Computed values

HSE06 run on hafnium oxide (HfO2) in Pca21, orthorhombic, Mg at the Hf position complexed with Mg at the Hf position (remark: Mg_Hf–Mg_Hf(-4) may not be converged; shallow levels aren't counted) finished: minimum stable charge = -4 e